Calculations on neutral He at an interstitial site (He(i)) in Pd2AgSn [P4/mmm] (32-atom host supercell) with DFT-r2SCAN yield a largest displacement magnitude among host-lattice atoms of 0.242 Å. Calculations on V2Pt9Zn [P4/mmm] with DFT-r2SCAN yield a DOS near E_F (about ±0.4 eV) of 0.769 states/eV per atom, a near-E_F spin polarization of 37.91 % and a largest local spin magnetic moment μ_spin of 1.321 μB. Calculations on the (100) surface plane of LaZnAs2 [P4/nmm] (d_slab = 8.1 Å) with DFT-PBEsol yield a vacuum work function of 3.86 eV. Calculations on Cd-site Hg (HgCd) in Na2CdSTe [P3m1] (1 out of 9) with DFT-r2SCAN yield a cell length a of 4.592 Å, a cell parameter along the c axis of 7.222 Å, an average distance from the impurity site to its closest neighbour of 2.566 Å and a ΔV/V (per-atom volumes) of 0.047 %. Calculations on a neutral S-site vacancy (VS) in SnSTe [I4_1md] (24-atom host supercell) with DFT-PBEsol (remark: doubtful: the cells may differ in a second way, such as a distortion that only some of them made, so their differences needn't come from the stated change) yield a DOS near E_F (about ±0.4 eV) of 0.361 states/eV per atom. With SevenNet-l3i5 (machine-learned potential), we obtain for YRu4As12 [Im-3] a Hill-averaged shear modulus G_H of 27.86 GPa, a polycrystalline Young's modulus (Hill) of 77.23 GPa, a stiffness matrix element C11 of 163.8 GPa, a stiffness matrix element C12 of 87.54 GPa, a stiffness matrix element C44 of 22.54 GPa and a highest Γ-point phonon frequency of the simulation cell of 268.3 cm^-1. With DFT-HSE06, we obtain for AgCd2AlTe4 [I-42m] a theoretical density of 5.468 g cm⁻³, a mean NN distance of 2.706 Å, a cell length a of 6.473 Å, a cell parameter along the c axis of 12.61 Å and an average bond length from Cd to its 4 closest atoms of 2.836 Å. Calculations on ZnAg11Nb4S16 [I-42m] with HISS yield a calculated largest gap near E_F of 1.420 eV, a calculated energy gap between occupied and unoccupied states of 0.746 eV and a largest local spin magnetic moment μ_spin of 0.331 μB. With DFT-r2SCAN, we obtain for the (100) surface plane of Ba3Sr [C2/m] (d_slab = 15.3 Å) a DOS near E_F (about ±0.2 eV) of 1.532 states/eV per atom. Calculations on rock-salt yttrium monosulfide [Fm-3m] with DFT-PBEsol yield a DOS near E_F (about ±0.4 eV) of 0.451 states/eV per atom. Calculations on the (11-20) surface plane of RbGaSbH [P3m1] (d_slab = 4.4 Å) with DFT (LDA) yield a calculated smallest direct gap of 1.367 eV. With DFT-PBEsol, we obtain for the (100) surface plane of Zr4CoNi [I422] (d_slab = 6.3 Å) a DOS near E_F (about ±0.2 eV) of 1.249 states/eV per atom. Calculations on a neutral Ag-site vacancy (VAg) in AgZn4 [C2/m] (30-site supercell, μ_Zn at the Zn-rich limit) with DFT-PBEsol yield a defect formation enthalpy ΔH_f of 0.52 eV. Calculations on a two-dimensional structure of HfZrV2Se8 [C2/m] (2-layer) with DFT (LDA) yield a net spin moment of 0.18 μB/atom. Calculations on Ti2NiPtGe2 [P-4m2] with DFT-HSE06 yield a Hill-averaged shear modulus G_H of 81.27 GPa, a polycrystalline Young's modulus (Hill) of 209.9 GPa, an energy relative to the composition-weighted average of TiPtGe and TiNiGe in their F-43m forms of 23.15 meV/atom, a VRH Poisson's ratio of 0.291, a polycrystalline longitudinal elastic wave velocity v_l of 5.690 km/s and a v_t (polycrystal) of 3.088 km/s. Calculations on Ga3AlSeTe5 [Cm] with DFT-HSE06 yield a cell length a of 13.82 Å, a lattice parameter b of 4.170 Å, a cell parameter along the c axis of 12.17 Å, a theoretical density of 5.024 g cm⁻³, a mean NN distance of 2.536 Å and a lattice angle β of the conventional cell of 116.0 degrees.